* single Ge adatom on clean InP(110): r2SCAN+rVV10 shortest distance to an P atom at the transition state of the lowest-barrier hop 2.44 Å, saddle-point height over the outermost atom of the clean surface, lowest-energy hopping path 1.32 Å, q_Bader(TS), lowest-barrier hop 0.19 e, absolute Hirshfeld spin moment of the adatom at the saddle point of the easiest hop 0.04 μB